crystal & space group & functional & result \\
\hline
Mg-Pd-Au compound MgPdAu & Cmcm, #63 & r²SCAN & 11 component of the elastic stiffness tensor in Voigt notation 149 GPa; 12 component of the elastic stiffness tensor in Voigt notation 99.8 GPa; 13 component of the elastic stiffness tensor in Voigt notation 96.6 GPa; 22 component of the elastic stiffness tensor in Voigt notation 158 GPa; 23 component of the elastic stiffness tensor in Voigt notation 102 GPa; 33 component of the elastic stiffness tensor in Voigt notation 171 GPa \\
P$_{2}$Te$_{4}$O$_{13}$ & P2$_{1}$/c, #14 & r2SCAN+rVV10 & 46 component of the elastic stiffness tensor in Voigt notation -5.9 GPa \\
NbMnGa & Imma & r²SCAN & 11 component of the elastic stiffness tensor in Voigt notation 282 GPa; 12 component of the elastic stiffness tensor in Voigt notation 62.6 GPa; 13 component of the elastic stiffness tensor in Voigt notation 72.8 GPa; 22 component of the elastic stiffness tensor in Voigt notation 284 GPa; 23 component of the elastic stiffness tensor in Voigt notation 81.0 GPa; 33 component of the elastic stiffness tensor in Voigt notation 284 GPa \\
Hf-Ti-Mn compound HfTi$_{4}$Mn & C2/m, #12 & r²SCAN & 11 component of the elastic stiffness tensor in Voigt notation 239 GPa; 12 component of the elastic stiffness tensor in Voigt notation 87.9 GPa; 13 component of the elastic stiffness tensor in Voigt notation 81.2 GPa; 22 component of the elastic stiffness tensor in Voigt notation 221 GPa; 23 component of the elastic stiffness tensor in Voigt notation 74.9 GPa; 33 component of the elastic stiffness tensor in Voigt notation 226 GPa \\
titanium gallium nitride Ti$_{10}$Ga$_{6}$N & P$\bar{3}$1m, #162 & r²SCAN & 11 component of the elastic stiffness tensor in Voigt notation 271 GPa; 12 component of the elastic stiffness tensor in Voigt notation 91.3 GPa; 13 component of the elastic stiffness tensor in Voigt notation 66.4 GPa; 33 component of the elastic stiffness tensor in Voigt notation 228 GPa; 44 component of the elastic stiffness tensor in Voigt notation 91.5 GPa; 15 component of the elastic stiffness tensor in Voigt notation 13.1 GPa \\
CoSb2O3Br2 & P-1 & r2SCAN+U+rVV10 & 44 component of the elastic stiffness tensor in Voigt notation 3.4 GPa; 55 component of the elastic stiffness tensor in Voigt notation 14.4 GPa; 66 component of the elastic stiffness tensor in Voigt notation 15.6 GPa; 14 component of the elastic stiffness tensor in Voigt notation 2.2 GPa; 15 component of the elastic stiffness tensor in Voigt notation -1.5 GPa; 16 component of the elastic stiffness tensor in Voigt notation -8.4 GPa \\
C$_{7}$H$_{14}$ClN$_{10}$O$_{6}$Sm & P$\bar{1}$, #2 & r2SCAN+rVV10 & 11 component of the elastic stiffness tensor in Voigt notation 33.8 GPa; 12 component of the elastic stiffness tensor in Voigt notation 19.6 GPa; 13 component of the elastic stiffness tensor in Voigt notation 23.1 GPa; 22 component of the elastic stiffness tensor in Voigt notation 44.9 GPa; 23 component of the elastic stiffness tensor in Voigt notation 16.8 GPa; 33 component of the elastic stiffness tensor in Voigt notation 65.1 GPa \\
TaFe2B & Cmcm & r²SCAN & 44 component of the elastic stiffness tensor in Voigt notation 163 GPa; 55 component of the elastic stiffness tensor in Voigt notation 194 GPa; 66 component of the elastic stiffness tensor in Voigt notation 203 GPa \\
AgS$_{2}$O$_{6}$F$_{2}$ & P$\bar{1}$, #2 & r2SCAN+rVV10 & 11 component of the elastic stiffness tensor in Voigt notation 57.9 GPa; 12 component of the elastic stiffness tensor in Voigt notation 9.4 GPa; 13 component of the elastic stiffness tensor in Voigt notation 13.7 GPa; 22 component of the elastic stiffness tensor in Voigt notation 30.7 GPa; 23 component of the elastic stiffness tensor in Voigt notation 12.7 GPa; 33 component of the elastic stiffness tensor in Voigt notation 28.6 GPa \\
lanthanum yttrium oxide La$_{5}$Y$_{11}$O$_{24}$ & P1, #1 & r²SCAN & 44 component of the elastic stiffness tensor in Voigt notation 58.2 GPa; 55 component of the elastic stiffness tensor in Voigt notation 52.8 GPa; 66 component of the elastic stiffness tensor in Voigt notation 53.5 GPa; 14 component of the elastic stiffness tensor in Voigt notation -0.2 GPa; 15 component of the elastic stiffness tensor in Voigt notation -0.9 GPa; 16 component of the elastic stiffness tensor in Voigt notation 0.5 GPa \\
La-Ru-Ag compound La$_{5}$RuAg$_{4}$ & P4/mmm, #123 & r²SCAN & 11 component of the elastic stiffness tensor in Voigt notation 75.2 GPa; 12 component of the elastic stiffness tensor in Voigt notation 40.9 GPa; 13 component of the elastic stiffness tensor in Voigt notation 51.9 GPa; 33 component of the elastic stiffness tensor in Voigt notation 81.5 GPa; 44 component of the elastic stiffness tensor in Voigt notation 8.2 GPa; 66 component of the elastic stiffness tensor in Voigt notation 16.8 GPa \\
iridium palladium germanide IrPdGe$_{2}$ & Pmc2$_{1}$, #26 & r²SCAN & 44 component of the elastic stiffness tensor in Voigt notation 94.4 GPa; 55 component of the elastic stiffness tensor in Voigt notation 89.5 GPa; 66 component of the elastic stiffness tensor in Voigt notation 75.8 GPa \\
hafnium ruthenium phosphide HfRu$_{6}$P$_{4}$ & P$\bar{6}$m2, #187 & r²SCAN & 11 component of the elastic stiffness tensor in Voigt notation 438 GPa; 12 component of the elastic stiffness tensor in Voigt notation 180 GPa; 13 component of the elastic stiffness tensor in Voigt notation 190 GPa; 33 component of the elastic stiffness tensor in Voigt notation 397 GPa; 44 component of the elastic stiffness tensor in Voigt notation 88.9 GPa \\
CaTiO(PO4) & C2/c & r2SCAN+U & 44 component of the elastic stiffness tensor in Voigt notation 40.3 GPa; 55 component of the elastic stiffness tensor in Voigt notation 69.1 GPa; 66 component of the elastic stiffness tensor in Voigt notation 27.0 GPa; 15 component of the elastic stiffness tensor in Voigt notation 26.3 GPa; 25 component of the elastic stiffness tensor in Voigt notation -0.2 GPa; 35 component of the elastic stiffness tensor in Voigt notation -22.2 GPa \\
Y-Zr-Pd-Al compound Y$_{2}$ZrPd$_{3}$Al$_{3}$ & Amm2, #38 & r²SCAN & 44 component of the elastic stiffness tensor in Voigt notation 43.1 GPa; 55 component of the elastic stiffness tensor in Voigt notation 49.3 GPa; 66 component of the elastic stiffness tensor in Voigt notation 66.5 GPa \\
barium strontium zirconium selenide BaSr$_{3}$Zr$_{4}$Se$_{12}$ & Pm, #6 & r2SCAN+rVV10 & 44 component of the elastic stiffness tensor in Voigt notation 32.1 GPa; 55 component of the elastic stiffness tensor in Voigt notation 26.8 GPa; 66 component of the elastic stiffness tensor in Voigt notation 43.5 GPa; 15 component of the elastic stiffness tensor in Voigt notation -0.2 GPa; 25 component of the elastic stiffness tensor in Voigt notation 0.5 GPa; 35 component of the elastic stiffness tensor in Voigt notation -0.3 GPa \\